First-principles data

Formula  Space group  Functional  Remark  Alloy formation enthalpy from the Cm parent compounds Ge₂Sb₂Te₅ and Ge₂Bi₂Te₅ [meV atom⁻¹]
Ge₂BiSbTe₅  Cm  revTPSS  doubtful: it includes the strain energy of another functional's geometry  0.818